Sc2HfIr9 (space group P4/mmm) / TM / DOS near EF (about ±0.4 eV) 0.885 states/eV per atom
La2RuNi3Si4 (space group P-4m2), Cu_Ni (4-fold site), 8.33% Cu doping / DFT-HSE06 / DOS near EF (about ±0.4 eV) 0.358 states/eV per atom
Y4AgSeS2 (space group P2/m), Ag_Se[0], supercell size: 32 atoms / DFT (LDA) / DOS near EF (about ±0.4 eV) 0.550 states/eV per atom
Ti2AgAl3 (space group R-3m), Sn_Al, 1 of 12 replaced / DFT-PBEsol / DOS near EF (about ±0.4 eV) 0.843 states/eV per atom / total spin moment ms of the cell 0.000 Bohr magnetons / maximum local spin moment 0.000 Bohr magnetons
RuCoNiAl3 (space group P3m1), Pb_Al (next to 6 Al, 3 Co, 2 Ni and 3 Ru), 1 of 18 replaced / DFT-r2SCAN / DOS near EF (about ±0.4 eV) 0.471 states/eV per atom
BaPd2PSb (space group Fmmm) / DFT-PBEsol / DOS near EF (about ±0.4 eV) 0.450 states/eV per atom
Ru2RhCo2Al5 (space group Pm) / optB88-vdW / DOS near EF (about ±0.4 eV) 0.495 states/eV per atom
molybdenum mononitride (space group P63/mmc), Pb_Mo (site 2 of 2), 1 of 16 replaced / BEEF-vdW / DOS near EF (about ±0.4 eV) 0.488 states/eV per atom
TaCo3Al2 (space group P4/mmm) / N12 / DOS near EF (about ±0.4 eV) 0.585 states/eV per atom
TiMn2Pt (space group P4/mmm) / DFT-PBEsol / DOS near EF (about ±0.4 eV) 1.187 states/eV per atom / maximum local spin moment 2.358 Bohr magnetons
Ni2In3 (space group P-3m1) / AM05 / DOS near EF (about ±0.4 eV) 0.354 states/eV per atom
Hf2Zr5TaN8 (space group P1), C_N (site 8 of 8), 1 of 16 replaced / DFT-PBEsol / DOS near EF (about ±0.4 eV) 0.268 states/eV per atom
SrInB2O6 (space group R-3), Sn_In, 1 of 4 replaced / DFT-r2SCAN / DOS near EF (about ±0.4 eV) 0.431 states/eV per atom
ikunolite (Bi4S3), Se_S (6-fold site), 1 of 12 replaced / rVV10 / DOS near EF (about ±0.4 eV) 0.220 states/eV per atom
NbMoO5 (space group P4/nmm) / mBEEF / DOS near EF (about ±0.4 eV) 0.332 states/eV per atom
Cu3AsS2Se2 (space group Fmm2), Sb_As, 1 of 4 replaced / r2SCAN+rVV10+SOC / DOS near EF (about ±0.4 eV) 0.286 states/eV per atom
Ba2PdAu3Zn4 (space group P-4m2) / DFT (LDA) / DOS near EF (about ±0.4 eV) 0.463 states/eV per atom
LaAg4Zn (space group F-43m), Ni_Ag, 1 of 16 replaced / DFT-r2SCAN / DOS near EF (about ±0.4 eV) 0.478 states/eV per atom
Sr2Pt3Sn (space group R-3m), Na_Sr, 1 of 8 replaced / vdW-DF2 / DOS near EF (about ±0.4 eV) 0.418 states/eV per atom
V3Co (space group Pm-3n), As substituting for Co, 1 in 8 / DFT-PBEsol (remark: doubtful: the average over energy may be far from the value at the Fermi level itself, and can even change the other way) / DOS near EF (about ±0.4 eV) 1.041 states/eV per atom
strontium copper oxychloride (space group I4/mmm) / optPBE-vdW / DOS near EF (about ±0.4 eV) 0.133 states/eV per atom
Cd2Zn3O5 (space group R-3m), Mn_Zn (site 1 of 2), 1 of 12 replaced / DFT-PBEsol (remark: doubtful: the moment doesn't fit the electron count, so bands are partly filled on this k-mesh) / DOS near EF (about ±0.4 eV) 0.061 states/eV per atom / spin polarisation near the Fermi level 69.89 % / total spin moment ms of the cell 4.594 Bohr magnetons / maximum local spin moment 3.925 Bohr magnetons
Y10Sn3As3 (space group P-62m), v_Sn[0], supercell size: 32 atoms / DFT-PBEsol / DOS near EF (about ±0.4 eV) 0.825 states/eV per atom
TiWRu3CoNi2 (space group P-4m2) / MGGAC / DOS near EF (about ±0.4 eV) 0.841 states/eV per atom
YScRhNi (space group F-43m), Rh_Y[0], supercell size: 32 atoms / PBEsol+SOC / DOS near EF (about ±0.4 eV) 0.638 states/eV per atom
LaRh2P2 (space group P3221), v_La[0], supercell size: 30 atoms / HSE12 / DOS near EF (about ±0.4 eV) 0.345 states/eV per atom
MoFeGa (space group P-62m), Ti_Mo, 1 of 9 replaced / SCAN+rVV10 (remark: doubtful: the average over energy may be far from the value at the Fermi level itself, and can even change the other way) / DOS near EF (about ±0.4 eV) 0.444 states/eV per atom
In2TeSe (space group R-3m), neutral Se-on-Te antisite, 28-atom cell / DFT-r2SCAN / DOS near EF (about ±0.4 eV) 0.462 states/eV per atom
La3Ir2 (space group R-3), Sr_La (10-fold site), 5.56% Sr doping / AM05 / DOS near EF (about ±0.4 eV) 0.740 states/eV per atom
PtAu7 (space group Fm-3m), v_Au[0] (next to 12 Au), supercell size: 32 atoms / DFT-PBEsol / DOS near EF (about ±0.4 eV) 0.319 states/eV per atom
Ti3VC2P2 (space group P3m1), neutral antisite vanadium on the Ti sublattice (site 3 of 3), supercell size: 32 atoms / DFT-PBEsol / DOS near EF (about ±0.4 eV) 0.446 states/eV per atom
D019 Ni3In, Pt_In, 1 of 6 replaced / DFT-HSE06 / DOS near EF (about ±0.4 eV) 0.293 states/eV per atom / spin polarisation near the Fermi level -16.53 % / maximum local spin moment 0.896 Bohr magnetons